Calculated properties

formula & symmetry & case & functional & remark & result \\
\hline
AgCu3Al4Se8 & P1 & - & r2SCAN+rVV10 & - & theoretical E_gap 1.5 eV \\
HfTaN2 & Pbcm & interstitial C & r2SCAN & - & change in total magnetic moment of the cell on adding one C atom 0.00 μB \\
RbTe₂Y & P6₃/mmc, #194 & - & r2SCAN+rVV10 & - & mean atomic volume 37 Å^3/atom \\
Pt₁₅Si₈Zn & I4̄m2, #119 & - & r2SCAN & - & rigidity modulus 61 GPa; Young modulus 167 GPa \\
ErOSi & R3̄m, #166 & - & r2SCAN & - & ρ_calc 7.03 g/cc; formation energy ΔEcp relative to the most competing phases -5 meV/atom \\
HfGeTe4 & Cmc21 & (010) surface & r2SCAN+rVV10 & - & E_surf 0.2 J m-2 \\
FeO₁₂P₃TiZn & R3c, #161 & - & r2SCAN+U & - & largest atom-resolved magnetic moment 4.00 μB; saturation magnetic polarisation Js 0.00 T; energetic preference for ferromagnetism over the lowest-lying alternative ordering -17 meV per magnetic atom \\
AsBi₃Te₆ & Pm, #6 & - & r2SCAN & - & bulk elastic modulus 19 GPa \\
Bi₃Ca₃Pd₂ & Cmcm, #63 & - & r2SCAN+rVV10 & - & bulk elastic modulus 58 GPa \\
CaGa₄O₇ & C2/c, #15 & (111) surface & r2SCAN+rVV10 & about 0.3 eV more on a face of like energy; a learned potential puts a cut that couldn't be used 0.21 J/m² lower & semilocal electron affinity χ = E_vac − EC 3.49 eV; semilocal IP 6.80 eV \\
BaCoO₂ & P3₁21, #152 & - & r2SCAN+U & - & rigidity modulus 32 GPa; Young modulus 85 GPa \\
CaY2S4 & Pnma & - & r2SCAN & - & theoretical minimum direct band gap 1.93 eV \\
As₂LaLi₃ & P3̄m1, #164 & - & r2SCAN & - & mean atomic volume 19 Å^3/atom \\
YFe3Al2 & Cmmm & - & r2SCAN & - & largest atom-resolved magnetic moment 2.62 μB; saturation magnetic polarisation Js 0.86 T; Fermi-level spin polarization magnitude 2 %; energetic preference for ferromagnetism over the lowest-lying alternative ordering 54 meV per magnetic atom \\
Cr₇O₄₈Sb₈ScSr₁₆ & I4/m, #87 & - & r2SCAN+U & - & E_f -2.7 eV atom⁻¹ \\
PrPt₅ & P6/mmm, #191 & - & r2SCAN & - & rigidity modulus 80 GPa; Young modulus 212 GPa \\
CuPt₃Y₂ & P6₃/mmc, #194 & (112̄0) surface & r2SCAN & - & E_surf 1.5 J m-2 \\
Co₂Ge₂Th & I4/mmm, #139 & (116) surface & r2SCAN & - & E_surf 1.5 J m-2 \\
niccolite (nickel arsenide) & - & - & r2SCAN & another defect is cheaper & E_form of the lowest-energy stoichiometric antisite pair 3.48 eV \\
ordered TiIn₀.₂Al₀.₈ & P4/mmm, #123 & - & r2SCAN & - & rigidity modulus 71 GPa; Young modulus 177 GPa \\
Mg₂₄Ni₃O₃₂SrZn₄ & I4/mmm, #139 & - & r2SCAN+U & - & theoretical band-gap energy (incl. SOC) 3.14 eV \\
B₆Nb₅ & Cmmm, #65 & - & r2SCAN & - & bulk elastic modulus 280 GPa \\
O₄SnTi & Cmmm, #65 & - & r2SCAN & - & rigidity modulus 109 GPa; Young modulus 280 GPa \\
Ca₃MoO₆ & R3̄, #148 & - & r2SCAN+rVV10 & - & mean atomic volume 14 Å^3/atom \\
Ga₂GeMgN₄ & I4̄2m, #121 & (110) surface & r2SCAN & from the mean of two faces 0.9 eV apart & semilocal electron affinity χ = E_vac − EC 3.43 eV; semilocal IP 6.02 eV \\
AuS₂Ta₁₄ & R3̄, #148 & - & r2SCAN & - & magnetic moment 0.0 μ_B/atom \\
AsBeFO₄Ra & Cc, #9 & - & r2SCAN+rVV10 & - & mean atomic volume 14 Å^3/atom \\
AuLaP₂Zn & Cm, #8 & - & r2SCAN & - & bulk elastic modulus 81 GPa \\
Ca₂Ni₇P₃Zn & I4̄m2, #119 & - & r2SCAN & - & E_f -0.7 eV atom⁻¹ \\
zirconium disilicide & Cmcm, #63 & (021) surface & PBEsol & - & E_surf 1.6 J m-2 \\
B20 RuGe & P213 & - & HSE06 & - & magnetic moment 0.0 μ_B/atom \\
Bi₁₇O₃₆TcY₆ & P1, #1 & - & HSEsol & the magnetic order is undecided & magnetic moment 0.1 μ_B/atom \\